Simulation summary

FeNiB$_2$ in Pmn2$_1$, under uniaxial strain of +0.75% in the [100] direction by PBE => a-axis length 3.095 Å, unit-cell parameter b 5.177 Å, unit cell dimension c 3.959 Å, crystallographic density D$_x$ 7.128 g/cm3, avg. NN distance r$_{NN}$ 1.969 Å, d$_{min}$(Ni–first shell) 2.132 Å
RhPtAl2 in P4/mmm, -2.25% biaxial strain in the (001) plane by r²SCAN => average DOS within approximately ±0.2 eV of the Fermi level 0.516 states/eV per atom, average electron speed at the Fermi level 4.919 10⁵ m/s, E(ε) − E(0) 11.81 meV/atom, average of the two in-plane principal stresses (tension taken as positive) -0.805 GPa
KMgP in P4/nmm, (110) biaxial strain, ε = -1.5% by HSE06@PBE => theoretical E$_g$ (direct) 2.768 eV
ordered Ga$_{0.5}$Al$_{1.5}$O$_3$ in Pm by mBJ (remark: doubtful) => harmonic mean of the directional hole effective masses 2.872 mₑ
TlGaSSe, two-dimensional crystal by CHGNet 0.3.0 (machine-learned potential) (remark: without LO-TO splitting) => highest Γ-point phonon frequency 244 cm-1
ordered K$_{0.5}$Li$_{0.5}$NbSe$_2$ in P$\bar{3}$m1, under uniaxial strain of +3% in the [11$\bar{2}$0] direction by SevenNet-0 (machine-learned potential) => V/N 21 Å³/atom
Pt3Au in Pm-3m, on the lattice of Fe3Au by EAM (force field) => Voigt–Reuss–Hill shear modulus 78.98 GPa, Hill Young's modulus E$_H$ 226.3 GPa, elastic tensor component C$_{11}$ 611.9 GPa, elastic tensor component C$_{12}$ 532.1 GPa, elastic tensor component C$_{44}$ 124.4 GPa, ν$_H$ 0.432
ZrSiS in P4/nmm, +1% biaxial strain in the (001) plane, other dimensions held by MACE-MPA-0 (machine-learned potential) => lowest ω$_{opt}$(Γ) (< 0 if imaginary) 137.5 cm-1